First-principles data

crystal, space group, case, functional, quadrupolar coupling constant C_Q of ¹¹⁵In [MHz], EFG asymmetry parameter η, local spin population from Voronoi analysis [electrons], N_s↑ − N_s↓ in the atom's PAW sphere [electrons], site-projected net spin of p character (PAW sphere) [electrons]
bixbyite In2O3, Ia-3, "vanadium incorporated on the indium sublattice, charge 0, spin 1, on the In site with 6 O at a mean 2.19 Å, about C2 symmetry, nucleus: In with 6 O at 2.13 to 2.24 Å, 3.82 Å from the atom with the most spin, mean of 2 alike", HSE06, 140, 0.77, 0.001, 0.001, 0.001